InGaZnO$_{4}$ (amorphous, low density, 4.75 g/cm³), 24 Zn atoms, non-defective cell, melt-quench realization 1 | LAK on r2SCAN geometries (remark: such values missed their lab check; a learned potential made the glass) | average magnitude of the ⁶⁷Zn quadrupole coupling constant C_Q over all Zn atoms: 30.3 MHz | mean absolute ⁶⁷Zn quadrupolar coupling constant C_Q over the 4 sites coordinated by 3 O atoms: 56.0 MHz | mean absolute ⁶⁷Zn quadrupolar coupling constant C_Q over the 19 sites coordinated by 4 O atoms: 25.5 MHz